Q: What does DFT-r2SCAN give for Mn2NiGaN (P4/mmm)?
A: The shortest Ni–N bond length is 1.92 Å, the shortest Mn–N bond length is 1.95 Å and the shortest Mn–Ga bond length is 2.74 Å.

Task: estimate the DFT-r2SCAN result for TaFeGe (P-62m).
Answer: shortest Fe–Ge bond length 2.42 Å and shortest Ta–Ge bond length 2.65 Å